[r2SCAN+rVV10] I/Cu(111) with 6.1 I atoms nm⁻² adsorbed on the originally clean surface, 0.66 nm² surface cell (remark: from a provisional projection): ICOHP_avg,before of retained Cu–Cu back bonds for surface Cu that ends up bonded to 1 added I = -0.86 eV, mean ICOHP of remaining copper–copper back bonds after the modification at surface Cu attached to 1 added I = -0.84 eV